formula, space group, case, theory, remark, surface energy [J/m2]
(100) CrB-type NbB surface, -, 9.8 Å thick film, LDA, doubtful: it includes the strain energy of another functional's geometry, 4.24
Sc3Ru2Al, P4/mmm, "(110) surface, 9.1 Å film", r2SCAN, -, 1.88
LaRuIn, P-62m, "(10-10) surface, 19.3 Å film", vdW-DF-cx, doubtful: it includes the strain energy of another functional's geometry, 1.49
Zr2NiCu, P21/m, "(001) surface, 5.9 Å film", vdW-DF3-opt1, doubtful: it includes the strain energy of another functional's geometry, 2.21